Computed values

PBE gives the calcium magnesium hafnium phosphide CaMgHf2P4 (#123) (remark: doubtful) a density of states within about 0.2 eV of the Fermi level of 0.237 states/eV per atom. LDA gives AlCNi3 (#221) (+4.5% uniaxial deformation along [110]) a density of states within about 0.2 eV of the Fermi level of 0.433 states/eV per atom. WC gives intermetallic V2Ni (#225) (under 6 GPa pressure) a density of states within about 0.2 eV of the Fermi level of 1.828 states/eV per atom and a mean Fermi velocity of 2.426 10⁵ m/s. LDA predicts that D022 TaAl3 (-2% uniaxial deformation along [110]) has a density of states within about 0.2 eV of the Fermi level of 0.143 states/eV per atom, an energy relative to the unstrained cell of 6.489 meV/atom and a uniaxial stress, positive in tension of -7.146 GPa.